Task: estimate the r²SCAN+SOC result for SnCd2SiAs4 (I-42m, tetragonal) (uniaxially strained by +3.6% along [100], zero transverse strain).
Answer: mean density of states in a window of roughly ±0.2 eV centred on EF 0.065 states/eV per atom

Q: What does TM give for AuPt5 (P4/mmm, tetragonal) (at 10 gigapascals)?
A: The mean density of states in a window of roughly ±0.2 eV centred on EF is 1.400 states/eV per atom.

Q: What does DFT (LDA) give for CuIr2Nb (I4/mmm, tetragonal)?
A: The mean density of states in a window of roughly ±0.2 eV centred on EF is 0.590 states/eV per atom and the average band velocity magnitude at EF is 5.046 10⁵ m/s.

Task: estimate the DFT-r2SCAN result for Pt2CoIn (P4/mmm).
Answer: mean density of states in a window of roughly ±0.2 eV centred on EF 0.555 states/eV per atom, average band velocity magnitude at EF 3.458 10⁵ m/s, spin polarization around the Fermi energy -54.36 % and largest on-site spin moment 2.118 μ_B

Task: estimate the WC result for Nb2LaSrO6 (I-42m, tetragonal).
Answer: mean density of states in a window of roughly ±0.2 eV centred on EF 0.366 states/eV per atom

Task: estimate the DFT (LDA) result for Al2CoFe (Fm-3m, cubic) (at 5 gigapascals).
Answer: mean density of states in a window of roughly ±0.2 eV centred on EF 0.872 states/eV per atom and average band velocity magnitude at EF 3.007 10⁵ m/s

Q: What does DFT-HSE06 give for YCaB2O6 (R-3, rhombohedral) (in the BaYB2O6 lattice) (remark: doubtful: the average over energy may be far from the value at the Fermi level itself, and can even change the other way)?
A: The mean density of states in a window of roughly ±0.2 eV centred on EF is 0.636 states/eV per atom.

Task: estimate the DFT-r2SCAN result for TiMoSi2 (Pmm2).
Answer: mean density of states in a window of roughly ±0.2 eV centred on EF 0.429 states/eV per atom, average band velocity magnitude at EF 5.542 10⁵ m/s, Drude ħω_p (rms average over x, y and z) 5.444 eV and directionally averaged resistivity–mean free path product 11.13 10⁻¹⁶ Ω m²

Q: What does DFT (LDA) give for Al3Ga2P2N3 (R3m, rhombohedral)?
A: The mean density of states in a window of roughly ±0.2 eV centred on EF is 0.074 states/eV per atom.

Q: What does r²SCAN+rVV10 give for AlB2-type titanium diboride (P6/mmm, hexagonal) (-2.25% [11-20] uniaxial strain)?
A: The mean density of states in a window of roughly ±0.2 eV centred on EF is 0.129 states/eV per atom, the ΔE vs. the undeformed cell is 9.325 meV/atom and the uniaxial normal stress (compression negative) is -15.57 GPa.

Task: estimate the r²SCAN+SOC result for GeSi6C (R3m, rhombohedral) (uniaxially strained by +2.4% along [1-100], zero transverse strain).
Answer: mean density of states in a window of roughly ±0.2 eV centred on EF 0.037 states/eV per atom

Task: estimate the optB88-vdW result for GaHg3Sr (I4mm, tetragonal) (+1.5% [100] uniaxial strain).
Answer: mean density of states in a window of roughly ±0.2 eV centred on EF 0.453 states/eV per atom

Task: estimate the DFT-HSE06 result for BeHgPb2As4 (I-42m).
Answer: mean density of states in a window of roughly ±0.2 eV centred on EF 0.062 states/eV per atom

Task: estimate the DFT-r2SCAN result for InZnPtBa (R3m, rhombohedral) (+0.75% [0001] uniaxial strain).
Answer: mean density of states in a window of roughly ±0.2 eV centred on EF 0.417 states/eV per atom, average band velocity magnitude at EF 5.334 10⁵ m/s, ΔE vs. the undeformed cell 0.217 meV/atom and uniaxial normal stress (compression negative) 0.451 GPa

Q: What does LDA (VWN) give for RuTiAl (I4mm) (+6.75% shear strain between [110] and [001])?
A: The mean density of states in a window of roughly ±0.2 eV centred on EF is 1.331 states/eV per atom, the average band velocity magnitude at EF is 1.682 10⁵ m/s and the largest on-site spin moment is 0.000 μ_B.

Task: estimate the DFT (LDA) result for Hf3TiPd2 (P4mm) (-2.4% biaxial strain in the (001) plane).
Answer: mean density of states in a window of roughly ±0.2 eV centred on EF 0.708 states/eV per atom and average in-plane stress (tensile positive) -2.634 GPa